DFT results

Task: estimate the DFT (PBEsol) result for Fe3AlH (space group Pm-3m) (uniaxial strain ∥ [110]: -0.8%).
Answer: density of states within about 0.2 eV of the Fermi level 0.716 states/eV per atom, spin polarisation near the Fermi level -83.45 %, largest spin moment on one atom 1.873 μB, energy relative to the unstrained cell 0.378 meV/atom and uniaxial stress, positive in tension -1.661 GPa

Task: estimate the DFT (PBE) result for rock salt zirconium nitride (space group Fm-3m) (ε_biax = -1.5% in the (001) plane).
Answer: density of states within about 0.2 eV of the Fermi level 0.329 states/eV per atom, mean Fermi velocity 10.16 10⁵ m/s, energy relative to the unstrained cell 10.97 meV/atom and mean in-plane stress, positive in tension -9.782 GPa

Task: estimate the MS2 result for titanium diboride (space group P6/mmm) (at p = 16 GPa).
Answer: density of states within about 0.2 eV of the Fermi level 0.122 states/eV per atom

Q: What does DFT (PBE) give for MgZnTe2 (space group P4/mmm)?
A: The density of states within about 0.2 eV of the Fermi level is 0.361 states/eV per atom, the mean Fermi velocity is 3.875 10⁵ m/s, the shear modulus (Hill average) is 21.11 GPa, the Young's modulus (Hill average) is 55.36 GPa, the elastic constant C11 is 75.41 GPa and the elastic constant C12 is 40.78 GPa.